Relaxed structures from a DFT study of Au on Si's site in SiGe (F-43m)

They can include metastable forms and reference structures, such as a clean host or a free molecule. Learned potentials proposed many of the starting structures, and made any amorphous part.

A periodic cell (AuGe128Si127, charge -1), relaxed in DD-r2SCAN (7.7% exact exchange):
256
Lattice="-11.077 11.077 11.077 11.077 -11.077 11.077 11.077 11.077 -11.077" pbc="T T T"
Si 6.938 9.68 -6.933
Si 12.462 9.675 -6.93
Ge 11.08 8.282 -5.551
Ge 8.34 11.071 -5.571
Ge 5.549 13.848 -5.549
Si 6.926 6.922 -4.157
Si 12.465 6.91 -4.154
Si 4.165 9.695 -4.165
Si 9.702 9.68 -4.169
Si 6.969 12.463 -4.2
Si 4.147 4.161 -4.146
Si 9.689 4.152 -4.142
Si 15.242 4.151 -4.142
Ge 2.763 2.777 -2.759
Ge 8.296 2.771 -2.758
Ge 13.85 2.768 -2.762
Ge 11.076 5.537 -2.762
Ge 5.533 5.551 -2.764
Ge 8.315 8.305 -2.774
Ge 13.843 8.302 -2.772
Ge 5.604 11.075 -2.835
Ge 11.08 11.072 -2.78
Ge 5.538 16.606 -2.769
Ge 2.765 19.359 -2.756
Si 4.248 12.468 -1.479
Si 4.133 1.386 -1.364
Si 9.683 1.382 -1.379
Si 15.24 1.387 -1.379
Si 1.385 4.171 -1.377
Si 6.915 4.161 -1.378
Si 12.461 4.151 -1.381
Si 4.152 6.948 -1.383
Si 9.695 6.924 -1.382
Si 15.228 6.922 -1.382
Si 6.934 9.695 -1.396
Si 1.415 9.76 -1.376
Si 4.136 17.955 -1.367
Si 1.383 20.752 -1.377
Ge 2.865 11.189 -0.096
Ge 2.759 -0.01 0.01
Ge 8.296 -0.005 0.004
Ge 13.85 0.002 0.002
Ge 19.394 -0.007 0.006
Ge 0.009 2.779 0.01
Ge 5.528 2.777 0.006
Ge 11.072 2.767 0.002
Ge 16.626 2.774 0.004
Ge 8.305 5.544 0.003
Ge 13.845 5.536 0.002
Ge 2.765 5.566 0.004
Ge 5.537 8.333 0.004
Ge 11.078 8.31 0.001
Ge 0.015 8.381 0.016
Ge 8.314 11.079 -0.004
Ge 5.554 13.842 -0.01
Ge 2.753 16.542 0.016
Ge 0.003 19.358 0.004
Si 9.688 -1.386 1.385
Si 15.234 -1.386 1.385
Si 1.384 1.385 1.385
Si 6.912 1.385 1.385
Si 12.461 1.385 1.385
Si 18.01 1.385 1.385
Si -1.378 4.171 1.386
Si 4.146 4.171 1.384
Si 9.688 4.155 1.385
Si 15.234 4.155 1.385
Si 6.922 6.937 1.381
Si 12.461 6.923 1.385
Si 1.384 6.964 1.385
Si 9.695 9.696 1.385
Si -1.377 9.76 1.415
Si 4.146 9.76 1.354
Au 1.384 12.462 1.385
Si 6.933 12.462 1.385
Si 4.145 15.163 1.416
Si 1.384 17.96 1.385
Si -1.378 20.752 1.384
Ge 13.845 -2.767 2.768
Ge 0.009 -0.01 2.76
Ge 5.528 -0.007 2.764
Ge 11.072 0.002 2.768
Ge 16.626 -0.005 2.766
Ge -2.76 2.777 2.764
Ge 2.759 2.779 2.76
Ge 8.296 2.774 2.766
Ge 13.85 2.767 2.768
Ge 11.077 5.536 2.768
Ge 0.003 5.566 2.766
Ge 5.525 5.564 2.766
Ge 8.314 8.309 2.77
Ge 2.753 8.381 2.754
Ge 5.554 11.081 2.78
Ge 0.015 16.542 2.754
Ge 5.537 16.59 2.766
Ge -2.757 19.359 2.766
Ge 2.765 19.358 2.766
Ge -0.097 11.189 2.866
Ge 2.865 13.734 2.866
Si 6.915 -1.392 4.148
Si -1.365 1.386 4.134
Si 4.133 1.383 4.134
Si 9.683 1.387 4.148
Si 15.24 1.382 4.148
Si -4.147 4.161 4.148
Si 1.383 4.171 4.147
Si 6.907 4.166 4.144
Si 4.136 6.968 4.137
Si 1.353 9.76 4.146
Si 1.415 15.163 4.146
Si -1.368 17.955 4.137
Si 15.228 -4.153 4.151
Si 12.461 -1.381 4.151
Si 12.461 4.151 4.151
Si -1.384 6.948 4.153
Si 9.694 6.922 4.151
Si 15.228 6.924 4.152
Si -4.166 9.695 4.165
Si 6.935 9.694 4.157
Si -1.479 12.468 4.248
Si 4.248 12.455 4.249
Si 4.152 17.975 4.153
Ge 8.315 -5.536 5.544
Ge 13.843 -5.533 5.541
Ge 5.533 -2.781 5.534
Ge 11.076 -2.768 5.532
Ge 16.62 -2.772 5.531
Ge 2.763 -0.007 5.529
Ge 8.296 -0.002 5.528
Ge 13.85 0.002 5.532
Ge 0.005 2.777 5.529
Ge 5.506 2.775 5.506
Ge 11.072 2.768 5.532
Ge 8.302 5.541 5.531
Ge 13.846 5.537 5.532
Ge -2.765 5.551 5.534
Ge 2.765 5.564 5.526
Ge 0.003 8.333 5.538
Ge 5.538 8.317 5.539
Ge 11.079 8.302 5.541
Ge -5.55 13.848 5.55
Ge -2.77 16.606 5.539
Ge 2.765 16.59 5.538
Ge -2.836 11.075 5.605
Ge 2.779 11.081 5.555
Ge 8.318 11.075 5.55
Ge -0.011 13.842 5.555
Ge 5.604 13.848 5.605
Si 9.702 -6.911 6.939
Si 6.926 -4.153 6.927
Si 12.465 -4.14 6.924
Si 4.147 -1.392 6.916
Si 9.689 -1.383 6.911
Si 1.384 1.385 6.913
Si 6.876 1.383 6.877
Si 12.461 1.385 6.913
Si -1.379 4.161 6.916
Si 4.143 4.166 6.908
Si 9.681 4.151 6.912
Si 15.233 4.152 6.911
Si -4.158 6.922 6.927
Si 1.38 6.937 6.923
Si 6.919 6.924 6.92
Si 12.457 6.91 6.924
Si -6.934 9.68 6.939
Si -1.397 9.695 6.935
Si 4.156 9.694 6.935
Si 9.698 9.685 6.931
Si 1.384 12.462 6.934
Si -4.201 12.463 6.97
Si 6.969 12.46 6.97
Ge 8.241 2.771 8.242
Ge 8.34 -8.302 8.34
Ge 5.543 -5.536 8.316
Ge 11.08 -5.513 8.321
Ge 8.307 -2.76 8.308
Ge 13.842 -2.744 8.309
Ge 5.527 -0.002 8.297
Ge 11.066 0.004 8.292
Ge -2.759 2.771 8.297
Ge 2.765 2.774 8.297
Ge 13.856 2.765 8.292
Ge 0.002 5.544 8.305
Ge 5.53 5.541 8.303
Ge 11.08 5.513 8.309
Ge -2.775 8.305 8.316
Ge 2.769 8.309 8.315
Ge 8.312 8.296 8.313
Ge -5.571 11.071 8.34
Ge -0.005 11.079 8.315
Ge 5.549 11.075 8.319
Ge 11.082 11.07 8.318
Si 9.598 1.378 9.598
Si 9.712 -9.694 9.713
Si 6.938 -6.911 9.703
Si 9.709 -4.109 9.71
Si 1.384 -1.386 9.689
Si 6.911 -1.383 9.69
Si -1.379 1.382 9.683
Si 4.147 1.387 9.683
Si 12.43 4.086 9.701
Si -4.142 4.152 9.69
Si 1.384 4.155 9.689
Si 6.911 4.151 9.681
Si -1.383 6.924 9.695
Si 4.151 6.922 9.695
Si 9.693 6.898 9.694
Si -4.17 9.68 9.702
Si 1.384 9.696 9.696
Si 6.93 9.685 9.699
Ge 10.98 2.657 10.981
Ge 8.32 -5.513 11.081
Ge 5.531 -2.768 11.077
Ge 2.767 0.002 11.073
Ge 8.291 0.004 11.067
Ge 0.001 2.767 11.073
Ge 5.531 2.768 11.073
Ge -2.763 5.537 11.077
Ge 2.767 5.536 11.078
Ge 8.308 5.513 11.081
Ge -5.552 8.282 11.081
Ge 0 8.31 11.079
Ge 5.541 8.302 11.08
Si 9.7 4.086 12.431
Si 6.923 -4.14 12.466
Si 4.15 -1.381 12.462
Si 1.384 1.385 12.462
Si 6.912 1.385 12.462
Si -1.382 4.151 12.462
Si 4.15 4.151 12.462
Si -4.155 6.91 12.466
Si 1.384 6.923 12.462
Si 6.923 6.91 12.458
Si -6.931 9.675 12.463
Ge 5.541 -5.533 13.844
Ge 2.767 -2.767 13.846
Ge 8.308 -2.744 13.843
Ge 0.001 5.536 13.846
Ge 5.531 5.537 13.847
Ge -2.773 8.302 13.844
Ge 0.001 0.002 13.851
Ge 5.531 0.002 13.851
Ge -2.763 2.768 13.851
Ge 2.767 2.767 13.851
Ge 8.291 2.765 13.857
Si 1.384 -1.386 15.235
Si -1.379 1.387 15.24
Si 4.147 1.382 15.24
Si -4.143 4.151 15.242
Si 1.384 4.155 15.235
Si 6.911 4.152 15.234
Si -1.382 6.922 15.229
Ge 5.53 -2.772 16.621
Ge 2.765 -0.005 16.627
Ge 0.003 2.774 16.627
Si 1.384 1.385 18.011

A periodic cell (AuGe128Si127, charge +1), relaxed in r2SCAN:
256
Lattice="-11.0935 11.0935 11.0935 11.0935 -11.0935 11.0935 11.0935 11.0935 -11.0935" pbc="T T T"
Si 6.942 9.701 -6.942
Si 12.479 9.703 -6.93
Ge 8.332 11.089 -5.562
Ge 8.323 5.543 -5.541
Ge 13.872 5.57 -5.497
Ge 11.094 8.314 -5.544
Si 6.931 6.935 -4.16
Si 9.705 9.706 -4.161
Si 6.949 12.486 -4.189
Si 9.693 4.173 -4.122
Si 15.256 4.164 -4.133
Si 12.473 6.951 -4.13
Ge 8.308 2.777 -2.75
Ge 5.543 5.55 -2.773
Ge 11.089 5.558 -2.75
Ge 8.315 8.322 -2.773
Ge 5.568 11.087 -2.821
Ge 8.313 13.865 -2.775
Ge 5.542 16.636 -2.779
Ge 13.869 2.776 -2.749
Si 4.183 12.495 -1.46
Si 4.149 1.389 -1.379
Si 9.699 1.387 -1.371
Si 15.259 1.386 -1.371
Si 6.92 4.168 -1.374
Si 12.479 4.167 -1.371
Si 4.148 6.942 -1.391
Si 9.698 6.946 -1.374
Si 6.924 9.718 -1.391
Si 9.702 12.48 -1.39
Si 6.919 15.247 -1.387
Si 4.152 18.013 -1.387
Ge 2.76 11.104 -0.167
Ge 2.766 -0.004 0.002
Ge 8.31 -0.005 0.007
Ge 13.872 -0.006 0.007
Ge 19.423 -0.003 0.006
Ge 0.005 2.777 0.002
Ge 5.535 2.776 0.006
Ge 11.086 2.779 0.007
Ge 16.648 2.777 0.007
Ge 2.768 5.553 -0.002
Ge 8.3 5.566 0.004
Ge 13.87 5.556 0.007
Ge 0.014 8.34 -0.001
Ge 11.09 8.33 0.006
Ge 5.509 8.356 -0.008
Ge 8.313 11.098 -0.002
Ge 5.525 13.852 -0.001
Ge 2.757 16.62 -0.001
Ge 0.004 19.407 -0.002
Si 1.386 1.386 1.387
Si 6.923 1.386 1.387
Si 12.479 1.387 1.387
Si 18.035 1.386 1.387
Si -1.379 4.166 1.386
Si 4.151 4.166 1.388
Si 9.693 4.172 1.388
Si 15.265 4.172 1.386
Si 1.386 6.942 1.387
Si 12.479 6.943 1.387
Si 6.906 6.96 1.389
Si 9.7 9.715 1.388
Si -1.322 9.773 1.392
Si 4.093 9.773 1.382
Au 1.386 12.48 1.387
Si 6.923 12.48 1.387
Si -1.322 15.187 1.382
Si 4.093 15.187 1.393
Si 1.386 18.018 1.387
Si -1.379 20.794 1.388
Ge 0.005 -0.004 2.772
Ge 5.535 -0.003 2.768
Ge 11.086 -0.006 2.768
Ge 16.648 -0.005 2.767
Ge -2.764 2.776 2.768
Ge 2.766 2.777 2.772
Ge 8.31 2.778 2.767
Ge 13.872 2.779 2.768
Ge 0.004 5.553 2.776
Ge 5.533 5.558 2.771
Ge 11.088 5.556 2.767
Ge 2.758 8.34 2.775
Ge 8.307 8.332 2.771
Ge -2.738 8.356 2.782
Ge 5.525 11.108 2.775
Ge -2.755 13.852 2.775
Ge 8.313 13.862 2.776
Ge 0.014 16.62 2.776
Ge 5.509 16.604 2.782
Ge -2.762 19.402 2.771
Ge 2.768 19.407 2.776
Ge 0.01 11.105 2.941
Ge 2.76 13.855 2.942
Si 6.92 -1.395 4.148
Si 12.479 -1.394 4.146
Si 9.699 1.386 4.146
Si 15.259 1.387 4.146
Si -4.149 4.168 4.148
Si 12.479 4.167 4.146
Si -1.378 1.389 4.153
Si 4.149 1.384 4.153
Si 1.385 4.163 4.164
Si 6.923 4.166 4.151
Si -1.377 6.942 4.165
Si 4.153 6.947 4.161
Si 9.7 6.942 4.151
Si -4.153 9.718 4.166
Si 1.402 9.683 4.234
Si 6.919 9.713 4.161
Si -1.412 12.496 4.235
Si 4.184 12.465 4.235
Si 9.702 12.48 4.164
Si -4.148 15.247 4.161
Si 6.924 15.242 4.166
Si 1.371 15.279 4.235
Si -1.381 18.013 4.161
Si 4.148 18.018 4.166
Ge 8.315 -5.549 5.547
Ge 5.543 -2.777 5.547
Ge 11.089 -2.785 5.524
Ge 16.647 -2.781 5.531
Ge 2.772 -0.001 5.548
Ge 8.308 -0.003 5.524
Ge 13.869 -0.003 5.523
Ge -0.001 2.774 5.548
Ge 5.532 2.777 5.531
Ge 11.089 2.776 5.523
Ge 16.65 2.777 5.524
Ge -2.772 5.551 5.547
Ge 2.771 5.552 5.549
Ge 8.311 5.554 5.531
Ge 13.869 5.558 5.524
Ge -5.544 8.322 5.547
Ge 11.088 8.333 5.531
Ge 8.313 11.095 5.549
Ge -5.542 13.865 5.549
Ge -0.008 8.298 5.595
Ge 5.542 8.324 5.553
Ge -2.797 11.086 5.595
Ge 2.783 11.083 5.604
Ge -0.011 13.878 5.604
Ge 5.569 13.873 5.596
Si 9.705 -6.933 6.936
Si 15.252 -6.933 6.932
Si 6.931 -4.162 6.934
Si 12.473 -4.178 6.904
Si 4.159 -1.388 6.936
Si 9.693 -1.4 6.897
Si 15.256 -1.39 6.907
Si 1.386 1.386 6.934
Si 6.915 1.38 6.904
Si 12.479 1.386 6.9
Si -1.388 4.161 6.936
Si 4.16 4.16 6.932
Si 9.702 4.163 6.907
Si 15.265 4.173 6.897
Si -4.16 6.935 6.934
Si 6.934 6.932 6.934
Si 12.485 6.95 6.905
Si -6.934 9.706 6.936
Si 9.705 9.706 6.932
Si 1.392 6.916 6.963
Si -1.391 9.703 6.961
Si 4.172 9.694 6.971
Si -4.178 12.486 6.963
Si 1.386 12.48 6.968
Si 6.95 12.474 6.964
Ge 8.333 -8.316 8.337
Ge 13.865 -8.319 8.319
Ge 5.553 -5.539 8.337
Ge 11.094 -5.541 8.318
Ge 2.777 -2.76 8.337
Ge 8.323 -2.77 8.315
Ge 13.872 -2.797 8.272
Ge -0.002 0 8.319
Ge 5.551 0.001 8.318
Ge 11.082 -0.011 8.263
Ge 2.773 2.773 8.319
Ge 8.296 2.78 8.272
Ge 13.876 2.784 8.264
Ge -0.005 5.533 8.337
Ge 5.55 5.544 8.32
Ge 11.086 5.569 8.273
Ge -2.782 8.312 8.337
Ge 2.776 8.309 8.343
Ge 8.321 8.316 8.32
Ge 13.864 8.314 8.319
Ge -5.561 11.089 8.337
Ge -0.004 11.09 8.344
Ge 5.557 11.09 8.343
Si 12.464 -1.412 9.633
Si 9.681 1.371 9.633
Si 12.495 4.184 9.634
Si 9.716 -9.709 9.715
Si 6.942 -6.928 9.717
Si 12.479 -6.93 9.704
Si 4.165 -4.151 9.717
Si 9.712 -4.147 9.707
Si 1.383 -1.377 9.715
Si 6.946 -1.38 9.707
Si 4.162 1.387 9.704
Si 6.941 4.149 9.702
Si 1.388 4.15 9.715
Si -1.394 6.924 9.717
Si 4.167 6.921 9.72
Si 9.717 6.925 9.702
Si -4.17 9.701 9.717
Si 1.386 9.699 9.722
Si 6.945 9.699 9.72
Si 12.479 9.703 9.704
Ge 11.103 2.761 10.927
Ge 8.331 -5.535 11.097
Ge 5.557 -2.761 11.097
Ge 2.776 0.006 11.095
Ge 8.339 0.015 11.092
Ge -0.005 2.767 11.095
Ge 5.552 2.769 11.092
Ge -2.786 5.534 11.097
Ge 2.775 5.536 11.099
Ge 8.355 5.51 11.086
Ge -5.56 8.308 11.097
Ge -0.006 8.311 11.101
Ge 5.565 8.301 11.097
Si 6.959 -4.134 12.478
Si 4.165 -1.379 12.48
Si 1.386 1.387 12.481
Si 6.941 1.387 12.481
Si -1.394 4.151 12.48
Si 4.165 4.152 12.481
Si -4.188 6.906 12.478
Si 1.386 6.924 12.481
Si 6.959 6.907 12.483
Si -6.943 9.701 12.48
Si -1.4 9.694 12.479
Si 4.171 9.694 12.482
Ge 5.565 -5.528 13.864
Ge 2.775 -2.763 13.862
Ge -0.005 0.006 13.866
Ge 5.552 0.005 13.869
Ge 2.776 2.767 13.866
Ge -0.004 5.536 13.862
Ge 5.557 5.534 13.864
Ge -2.793 8.301 13.864
Ge 2.777 8.311 13.86
Si 4.167 -4.148 15.242
Si 1.388 -1.377 15.246
Si 1.383 4.15 15.246
Si -1.396 6.921 15.242
Si 4.165 6.924 15.245
Si 4.162 1.386 15.257
Ge 2.773 0 16.642
Ge -0.002 2.773 16.642
Ge 2.776 5.533 16.624
Si 1.386 1.386 18.027
Ge -0.001 -0.001 19.413

A periodic cell (AuGe128Si127, charge -1), relaxed in r2SCAN:
256
Lattice="-11.0935 11.0935 11.0935 11.0935 -11.0935 11.0935 11.0935 11.0935 -11.0935" pbc="T T T"
Si 6.947 9.695 -6.943
Si 12.48 9.69 -6.94
Ge 11.096 8.295 -5.559
Ge 8.351 11.088 -5.579
Ge 5.557 13.869 -5.557
Si 4.153 4.167 -4.152
Si 6.935 6.932 -4.163
Si 12.483 6.921 -4.159
Si 4.17 9.709 -4.171
Si 9.715 9.695 -4.175
Si 6.979 12.481 -4.206
Si 9.703 4.158 -4.148
Si 15.264 4.157 -4.149
Ge 2.767 2.78 -2.763
Ge 8.308 2.775 -2.762
Ge 13.87 2.772 -2.766
Ge 11.092 5.545 -2.767
Ge 5.541 5.559 -2.768
Ge 8.327 8.317 -2.778
Ge 13.863 8.315 -2.775
Ge 5.611 11.092 -2.838
Ge 11.096 11.089 -2.784
Ge 5.546 16.631 -2.773
Ge 2.769 19.388 -2.76
Si 4.251 12.484 -1.478
Si 4.138 1.388 -1.365
Si 9.697 1.384 -1.381
Si 15.261 1.389 -1.381
Si 1.387 4.177 -1.379
Si 6.925 4.167 -1.38
Si 12.479 4.157 -1.383
Si 9.708 6.934 -1.384
Si 15.251 6.933 -1.383
Si 4.158 6.958 -1.385
Si 6.943 9.71 -1.398
Si 1.416 9.772 -1.379
Si 4.142 17.983 -1.369
Si 1.384 20.783 -1.379
Ge 2.866 11.201 -0.094
Ge 2.762 -0.009 0.01
Ge 8.308 -0.005 0.004
Ge 13.869 0.002 0.002
Ge 19.422 -0.007 0.006
Ge 0.009 2.783 0.01
Ge 5.536 2.78 0.006
Ge 11.089 2.772 0.002
Ge 16.65 2.778 0.004
Ge 13.865 5.545 0.002
Ge 2.769 5.573 0.004
Ge 8.317 5.552 0.003
Ge 5.546 8.345 0.005
Ge 11.094 8.322 0.001
Ge 0.015 8.392 0.016
Ge 8.326 11.095 -0.004
Ge 5.56 13.862 -0.01
Ge 2.757 16.569 0.016
Ge 0.002 19.387 0.004
Si 9.702 -1.387 1.387
Si 15.256 -1.387 1.387
Si 1.386 1.387 1.387
Si 6.922 1.387 1.387
Si 12.479 1.387 1.387
Si 18.036 1.387 1.387
Si -1.381 4.177 1.388
Si 4.152 4.177 1.386
Si 9.702 4.161 1.387
Si 15.256 4.161 1.387
Si 6.932 6.946 1.383
Si 12.479 6.933 1.387
Si 1.386 6.973 1.387
Si 9.709 9.71 1.387
Si -1.38 9.773 1.417
Si 4.151 9.773 1.357
Au 1.386 12.481 1.387
Si 6.942 12.48 1.387
Si 4.151 15.187 1.418
Si 1.386 17.987 1.387
Si -1.381 20.783 1.386
Ge 13.865 -2.772 2.772
Ge 0.009 -0.009 2.764
Ge 5.536 -0.007 2.769
Ge 11.089 0.002 2.772
Ge 16.65 -0.005 2.771
Ge -2.765 2.78 2.769
Ge 2.762 2.783 2.764
Ge 8.308 2.778 2.771
Ge 13.87 2.772 2.772
Ge 11.093 5.545 2.772
Ge 0.002 5.573 2.771
Ge 5.533 5.572 2.77
Ge 8.325 8.322 2.774
Ge 2.757 8.392 2.758
Ge 5.56 11.098 2.784
Ge 0.015 16.569 2.758
Ge 5.546 16.616 2.77
Ge -2.762 19.388 2.77
Ge 2.769 19.387 2.771
Ge -0.096 11.201 2.868
Ge 2.866 13.76 2.869
Si -1.367 1.388 4.14
Si 4.138 1.385 4.14
Si 4.142 6.977 4.143
Si -1.371 17.983 4.143
Si 9.709 -4.161 4.159
Si 15.251 -4.16 4.158
Si 6.925 -1.394 4.154
Si 12.479 -1.384 4.157
Si 9.697 1.389 4.155
Si 15.261 1.384 4.155
Si -4.154 4.167 4.154
Si 1.384 4.177 4.153
Si 6.917 4.172 4.151
Si 12.479 4.157 4.157
Si 9.707 6.933 4.158
Si 15.25 6.934 4.159
Si -1.387 6.958 4.159
Si -4.172 9.71 4.172
Si 6.943 9.709 4.163
Si 1.355 9.773 4.152
Si 1.416 15.188 4.154
Si 4.158 18.002 4.159
Si -1.48 12.485 4.253
Si 4.251 12.476 4.253
Ge 13.863 -5.542 5.549
Ge 5.541 -2.785 5.543
Ge 11.092 -2.772 5.541
Ge 16.644 -2.776 5.539
Ge 2.767 -0.007 5.537
Ge 8.308 -0.002 5.536
Ge 13.87 0.002 5.541
Ge 0.004 2.78 5.537
Ge 5.513 2.779 5.515
Ge 11.088 2.772 5.54
Ge 8.314 5.55 5.539
Ge 13.866 5.545 5.541
Ge -2.77 5.559 5.543
Ge 2.769 5.572 5.535
Ge 0.003 8.345 5.547
Ge 5.546 8.33 5.547
Ge 11.095 8.315 5.55
Ge -2.775 16.631 5.548
Ge 2.768 16.616 5.548
Ge 8.327 -5.544 5.552
Ge -2.84 11.092 5.613
Ge 2.783 11.098 5.562
Ge 8.33 11.091 5.558
Ge -5.559 13.869 5.558
Ge -0.012 13.862 5.562
Ge 5.611 13.868 5.613
Si 9.715 -6.922 6.949
Si 6.935 -4.159 6.937
Si 12.483 -4.148 6.934
Si 4.153 -1.394 6.927
Si 9.703 -1.385 6.922
Si 1.386 1.387 6.924
Si 6.886 1.385 6.888
Si 12.479 1.387 6.924
Si -1.382 4.167 6.927
Si 4.149 4.172 6.919
Si 9.694 4.157 6.923
Si 15.255 4.158 6.923
Si -4.164 6.932 6.937
Si 1.382 6.946 6.934
Si 6.929 6.935 6.931
Si 12.475 6.921 6.934
Si -6.944 9.695 6.949
Si -1.399 9.71 6.945
Si 4.161 9.709 6.945
Si 9.712 9.699 6.941
Si 1.386 12.48 6.944
Si -4.208 12.481 6.98
Si 6.979 12.479 6.98
Ge 5.55 -5.544 8.329
Ge 11.096 -5.522 8.333
Ge 8.319 -2.764 8.32
Ge 13.862 -2.749 8.32
Ge 5.535 -0.002 8.309
Ge 11.082 0.005 8.306
Ge -2.764 2.775 8.309
Ge 2.769 2.778 8.31
Ge 8.253 2.775 8.255
Ge 13.876 2.768 8.306
Ge 5.537 5.549 8.316
Ge 11.096 5.522 8.321
Ge 0.001 5.552 8.318
Ge -2.779 8.317 8.329
Ge 2.773 8.322 8.327
Ge 8.324 8.308 8.325
Ge -0.006 11.095 8.327
Ge 5.557 11.091 8.331
Ge 11.098 11.086 8.33
Ge 8.351 -8.315 8.353
Ge -5.58 11.088 8.353
Si 9.614 1.382 9.615
Si 9.726 -9.708 9.728
Si 6.947 -6.922 9.717
Si 9.723 -4.116 9.725
Si 1.386 -1.387 9.704
Si 6.921 -1.385 9.705
Si -1.382 1.384 9.698
Si 4.153 1.389 9.698
Si 12.449 4.094 9.715
Si -4.15 4.158 9.705
Si 1.385 4.161 9.704
Si 6.921 4.157 9.696
Si -1.386 6.934 9.71
Si 4.156 6.933 9.709
Si 9.707 6.909 9.709
Si -4.176 9.695 9.717
Si 1.385 9.71 9.711
Si 6.939 9.699 9.714
Ge 10.997 2.666 11
Ge 8.331 -5.522 11.098
Ge 5.539 -2.772 11.093
Ge 2.771 0.002 11.09
Ge 8.304 0.005 11.083
Ge 0 2.772 11.09
Ge 5.539 2.772 11.089
Ge -2.768 5.545 11.093
Ge 2.771 5.545 11.095
Ge 8.319 5.522 11.098
Ge -5.56 8.295 11.098
Ge -0.001 8.322 11.096
Ge 5.548 8.315 11.097
Si 6.933 -4.147 12.485
Si 4.155 -1.384 12.481
Si 1.386 1.387 12.481
Si 6.923 1.387 12.481
Si 9.713 4.094 12.451
Si -1.384 4.157 12.481
Si 4.155 4.157 12.48
Si -4.161 6.921 12.485
Si 1.386 6.933 12.481
Si 6.932 6.921 12.477
Si -6.942 9.69 12.482
Ge 5.548 -5.542 13.865
Ge 2.771 -2.772 13.867
Ge 8.319 -2.749 13.863
Ge 0 0.002 13.871
Ge 5.539 0.002 13.872
Ge -2.768 2.772 13.872
Ge 2.771 2.772 13.871
Ge 8.304 2.769 13.878
Ge 0 5.545 13.867
Ge 5.539 5.545 13.868
Ge -2.777 8.315 13.865
Si 1.385 -1.388 15.258
Si -1.382 1.389 15.263
Si 4.153 1.384 15.263
Si -4.15 4.157 15.265
Si 1.386 4.161 15.257
Si 6.921 4.158 15.256
Ge 5.538 -2.776 16.645
Ge 2.769 -0.005 16.652
Ge 0.002 2.778 16.652
Si 1.386 1.387 18.038
